| Compound | Space group | Case | Theory | Remark | Result |
|---|---|---|---|---|---|
| SrTe3 | #113 | - | HISS | - | theoretical E_g^dir 1.446 eV; hole conductivity effective mass (directional harmonic mean) 0.896 m_0 |
| ordered PbSnSeS0.5Te0.5 | #25 | - | HSE06 | doubtful: it includes the strain energy of another functional's geometry | ΔE_mix vs. Pmm2 Pb2Sn2S3Te and Pmm2 Pb2Sn2Se3Te -4.049 meV per atom |
| ZnIn8 | - | (100) film, about 10 Å thick ({110} on the underlying cubic axes), with Al for the outermost In | PBEsol | - | average nearest-neighbour interatomic distance 2.975 Å; vertical height h between the lowest and highest atoms 7.811 Å; minimum distance d_min from a substitution site to any atom in the rest of the slab 2.850 Å |
| ordered NbAs0.25P0.75 | #8 | Sb atom occupying an As lattice site (Sb_As) (site 1 of 2), site fraction 1/4 | HISS | doubtful: the average over energy may be far from the value at the Fermi level itself, and can even change the other way | D(E) averaged from about 0.4 eV below to about 0.4 eV above E_F 0.146 states/eV per atom |
| HfRhGe | #157 | Zn atom occupying a Ge lattice site (Zn_Ge) (next to 3 Hf and 6 Rh), site fraction 1/9 | rVV10 | doubtful: it includes the strain energy of another functional's geometry | substitutional energy 0.3 eV |
| ordered Mg3Ga0.5Al0.5 | #123 | Pb atom occupying an Al lattice site (Pb_Al), site fraction 1/4 | SCAN+rVV10 | - | D(E) averaged from about 0.4 eV below to about 0.4 eV above E_F 0.385 states/eV per atom |
| TiIrO4 | Pmn21 | neutral Ir vacancy, 48-atom cell | r²SCAN | doubtful: the average over energy may be far from the value at the Fermi level itself, and can even change the other way | D(E) averaged from about 0.4 eV below to about 0.4 eV above E_F 0.323 states/eV per atom |
| Cu2SnTe3(100) surface | #44 | 4.3 Å thick film | r2SCAN+SOC | - | electron affinity (EA) 4.2 eV |
| Rh7Pt2 | #162 | - | mBEEF | doubtful: it includes the strain energy of another functional's geometry | ΔH_f 0.0 eV/atom |
| ZrAuIn | P63/mmc | - | r2SCAN+SOC | - | D(E) averaged from about 0.2 eV below to about 0.2 eV above E_F 0.316 states/eV per atom |
| La2Pd2Au3 | #12 | neutral B interstitial defect (B_i), 28-site supercell | r²SCAN | - | D(E) averaged from about 0.4 eV below to about 0.4 eV above E_F 0.488 states/eV per atom |
| germanium-III | - | - | HSE06 | - | theoretical largest energy gap near the Fermi level 0.946 eV; theoretical energy separation between the highest filled and lowest empty states 0.946 eV |